Simulation summary

| compound | symmetry | functional | remark | net magnetic moment μ [μ_B/atom] |
|---|---|---|---|---|
| tetragonal LuAgH₂ (lutetium silver hydride) | P4mm | DFT (r2SCAN) | - | 0.00 |
| orthorhombic SmIn₆Ge (samarium indium germanide) | Pmma | DFT (r2SCAN) | 4f moments left out | 0.00 |
| Sr2Cu3O4Cl2 | I4/mmm | DFT (r2SCAN) | the magnetic order is undecided | 0.09 |
| Ti2Co2SnSb | I-42d | DFT (PBE) | - | 0.00 |
| RbTlBi2O4 | P1 | DFT (r2SCAN) | - | 0.00 |
| orthorhombic MnCN₂ (manganese carbodiimide) | F222 | DFT (r2SCAN) | - | 0.00 |
| tetragonal Li₃AlP₂ (lithium aluminum phosphide) | P4₂/mcm | hybrid DFT (HSE06) | - | 0.00 |
| TlBiF6 | Fm-3m | DFT (r2SCAN) | - | 0.00 |
| tetragonal RbYbBr₃ (rubidium ytterbium bromide) | P4/mbm | r²SCAN+rVV10 | - | 0.00 |
| CaCd2P2 | P-3m1 | r²SCAN+rVV10 | - | 0.00 |
| monoclinic CaTa₂O₆ (calcium metatantalate) | C2/c | DFT (r2SCAN) | - | 0.00 |
| tetragonal Al₂CuAsN₄ | I4̄ | r²SCANh | - | 0.00 |
| orthorhombic NaAuO₂ (sodium aurate) | Pmma | DFT (r2SCAN) | - | 0.00 |
| orthorhombic Cs₃NiCl₅ (cesium nickel chloride) | Cmcm | r²SCAN+U | - | 0.00 |
| rhombohedral AgFeC₂O₆ | R3̄ | DFT (r2SCAN) | - | 0.00 |
| trigonal ordered HfSe₁.₅S₀.₅ | P3̄m1 | r²SCAN+rVV10 | - | 0.00 |